DFT results

Compound & Space group & System & Functional & Remark & Specific surface energy [J/m2] \\
\hline
ScFe6Ge4(0001) slab & R-3m & 13.1 Å thick layer & r2SCAN+rVV10 & not the ground state; doubtful: it includes the strain energy of another functional's geometry & 1.83 \\
Al5PSb4(11-20) slab & R3m & 8.5 Å thick layer & PBEsol & - & 0.59 \\
Pd7Au5 & C2/m & (100) surface, 6.4 Å film & EAM (force field) & - & 1.27 \\
iron metagermanate clinopyroxene(001) slab & - & 7.5 Å thick layer & r2SCAN+rVV10 & doubtful: it includes the strain energy of another functional's geometry & 1.48 \\
In4GaTe5 & Immm & (010) surface, 6.1 Å film & r2SCAN & - & 0.14 \\
Ge2STe(010) slab & P21/m & 6.0 Å thick layer & HSE06 & - & 0.26 \\
scheelite-type CaMoO4 & I41/a & (101) surface, 14.2 Å film & vdW-DF2 & doubtful: it includes the strain energy of another functional's geometry & 0.69 \\
V3Cr(010) slab & Immm & 6.2 Å thick layer & vdW-DF-cx & doubtful: it includes the strain energy of another functional's geometry & 3.25 \\
PtPd5(010) slab & C2/m & 8.2 Å thick layer & PBEsol & - & 1.99 \\
Pt2CuIn4 & R-3m & (11-20) surface, 8.6 Å film & r2SCAN & - & 0.93 \\
MgAl2B6(10-10) slab & P6/mmm & 18.2 Å thick layer & r2SCAN & - & 2.80 \\
NaGeSb(10-10) slab & P63mc & 10.4 Å thick layer & LDA & doubtful: it includes the strain energy of another functional's geometry & 0.75 \\